Task: estimate the optB88-vdW//rev-vdW-DF2 result for Ru(acac)3* → Ru(acac)2* + acac* on H-precovered Ru(0001) (7.5 H/nm²) (1.59 nm² cell, acac: acetylacetonate) (remark: the same calculation in rev-vdW-DF2 missed its lab check on clean surfaces' barriers; DFT didn't follow the whole path; the clean surface's value is doubtful).
Answer: transition-state destabilization relative to the clean surface, both energies referenced to the gas (positive = less stable) 0.36 eV